Simulation summary

| compound | space group | functional | result |
|---|---|---|---|
| Sn2MgCdO6 | R3, #146 | r²SCAN+D3(BJ) | mean electron mass 0.24 m_e |
| PtW3 | Pm-3m, #221 | EAM (force field) | volume 17.3 Å³/atom |